Computed values

Crystal & Case & Theory & Remark & Thermodynamic charge transition level ε(0/-1) referenced to the GaN valence band maximum [eV] & Thermodynamic charge transition level ε(-1/-2) referenced to the GaN valence band maximum [eV] \\
\hline
nitrogen dangling bond with three Ga neighbours plus an added F atom, near the interface of SiO$_2$ grown on the polar faces of GaN & 1.1 Å inside GaN from interface 2, SiO$_2$/GaN on the (000$\bar{1}$) N face & DFT-HSE06 & one site in one model; a metastable level; a lower structure may be missing; the passivant doesn't stay bonded at the defect; the defect moves or rebonds away from this site; this method missed its lab check & 2.35 & 2.24 \\